{"compound": "amorphous SiO2 with 4.1 OH/nm²", "system": "band of the Si-O stretch of OH bonded to Hf and Si (one mode per cell) at the reacting site after the step O-H* + (O)2Hf(NEtMe)2* → (O)3Hf(NEtMe)* + HNEtMe (earlier: Hf(NEtMe)4 binds at O-H and loses NEtMe as HNEtMe, then the grafted group loses NEtMe as HNEtMe to another O-H), slab model with a cell area of 1.5 nm²", "method": "r²SCAN+rVV10", "remark": "such values missed their lab check in r2SCAN+rVV10; one small patch, and a learned potential made the glass; the product may have lower forms", "harmonic wavenumber [cm-1]": 862, "harmonic wavenumber with D in place of H [cm-1]": 869}